Calculated properties

Crystal; System; Method; d(C–Ga) at the TS (bond formed) [Å]; d(In–Ga) at the TS (bond formed) [Å]; d(In–C) at the TS (bond cleaved) [Å]; Lower bound on ν‡ (imaginary mode, absolute value) [cm^-1]
otherwise unpassivated GaP(110) surface; "reaction In(CH3)2* → InCH3* + CH3* (decomposition of an adsorbed fragment; the group's CH3 moves to a surface Ga atom that is three or more bonds from its site, and its In atom bonds to a surface Ga atom that is three or more bonds from its site) at two bonded surface atoms (Ga-CH3 and P-In(CH3)2), periodic surface cell, 1.25 nm²"; r2SCAN+rVV10; 2.02; 3.26; 2.94; 29